MoSnSi (space group P3$_{2}$12), (0001) slab, t$_{film}$ = 4.7 Å | r²SCAN | surface energy per unit area 1.15 J/m2
Cd$_{2}$ZnS$_{2}$Se (space group Cm), (010) slab, t$_{film}$ = 4.0 Å | PET-MAD-S 1.6 (machine-learned potential) | surface energy per unit area 0.35 J/m2
FePdAs$_{2}$Se$_{2}$ (space group P2$_{1}$), (100) slab, t$_{film}$ = 11.7 Å | PBE (remark: doubtful: it includes the strain energy of another functional's geometry) | surface energy per unit area 0.83 J/m2
ZrTiSi$_{2}$ (space group Pmc2$_{1}$), (010) slab, t$_{film}$ = 10.3 Å | PET-OMat-S (machine-learned potential) | surface energy per unit area 2.14 J/m2
GaAlAs$_{2}$ (space group Pmn2$_{1}$), (100) slab, t$_{film}$ = 10.1 Å | r²SCAN | surface energy per unit area 0.80 J/m2
Ti$_{2}$VCN$_{2}$ (space group Immm), (010) slab, t$_{film}$ = 6.2 Å | LDA (remark: doubtful: it includes the strain energy of another functional's geometry) | surface energy per unit area 1.86 J/m2
Rh$_{3}$Te$_{4}$ (space group C2/m), (001) slab, t$_{film}$ = 11.8 Å | AM05 (remark: doubtful: it includes the strain energy of another functional's geometry) | surface energy per unit area 1.06 J/m2
PdNi (space group C2/m), (001) slab, t$_{film}$ = 17.3 Å | r²SCAN (remark: doubtful: it includes the strain energy of another functional's geometry) | surface energy per unit area 1.84 J/m2
Na$_{2}$CdPb (space group F$\bar{4}$3m), (110) slab, t$_{film}$ = 8.0 Å | LDA (remark: doubtful: it includes the strain energy of another functional's geometry) | surface energy per unit area 0.57 J/m2
LaIr$_{2}$As$_{2}$ (space group P4/nmm), (100) slab, t$_{film}$ = 6.5 Å | PET-OMat-S (machine-learned potential) | surface energy per unit area 0.90 J/m2
Al2PAs (space group Cm), (010) surface, 7.9 Å film | PBE | surface energy per unit area 0.78 J/m2
InBAsP (space group Pmn21), (100) surface, 3.7 Å film | PBEsol | surface energy per unit area 0.59 J/m2
Al2PSb (space group R3m), (11-20) surface, 8.2 Å film | r²SCAN (remark: doubtful: it includes the strain energy of another functional's geometry) | surface energy per unit area 0.65 J/m2
Al$_{3}$SbAs$_{2}$ (space group P3m1), (11$\bar{2}$0) slab, t$_{film}$ = 4.2 Å | WC (remark: doubtful: it includes the strain energy of another functional's geometry) | surface energy per unit area 0.60 J/m2
Mg3P2 (space group P-3m1), (11-20) surface, 10.3 Å film | MACE-MPA-0 (machine-learned potential) | surface energy per unit area 0.80 J/m2
Ba$_{2}$PCl (space group R$\bar{3}$m), (11$\bar{2}$0) slab, t$_{film}$ = 11.4 Å | r²SCAN (remark: doubtful: it includes the strain energy of another functional's geometry) | surface energy per unit area 0.66 J/m2
WPSb (space group Cmc2$_{1}$), (010) slab, t$_{film}$ = 6.0 Å | PBEsol | surface energy per unit area 1.16 J/m2
titanium dioxide(B) (space group C2/m), (001) slab, t$_{film}$ = 12.5 Å | PBEsol | surface energy per unit area 0.56 J/m2 [experiment: TiO2 (rutile, P42/mnm): mean surface energy = 2.2 J/m² (anhydrous surface)]
Rb$_{2}$SbCl$_{6}$ (space group Fm$\bar{3}$m), (111) slab, t$_{film}$ = 17.5 Å | PET-OMAD-S (machine-learned potential) | surface energy per unit area 0.05 J/m2
Cd$_{4}$ZnTe$_{5}$ (space group R3m), (11$\bar{2}$0) slab, t$_{film}$ = 9.1 Å | optB88-vdW (remark: doubtful: it includes the strain energy of another functional's geometry) | surface energy per unit area 0.31 J/m2
dhcp palladium, (10$\bar{1}$0) slab, t$_{film}$ = 4.7 Å | MACE-MPA-0 (machine-learned potential) | surface energy per unit area 1.35 J/m2 [experiment: Pd (fcc, Fm-3m): mean surface energy = 2.1 J/m²]
Ga$_{3}$AlN$_{4}$ (space group P3m1), (11$\bar{2}$0) slab, t$_{film}$ = 8.0 Å | PBEsol (remark: doubtful: it includes the strain energy of another functional's geometry) | surface energy per unit area 2.05 J/m2
SnGeN$_{2}$ (space group Ima2), (010) slab, t$_{film}$ = 11.5 Å | MACE-MPA-0 (machine-learned potential) | surface energy per unit area 0.72 J/m2
FeB-type titanium monosilicide (space group Pnma), (010) slab, t$_{film}$ = 5.4 Å | PET-MAD-S 1.6 (machine-learned potential) | surface energy per unit area 2.05 J/m2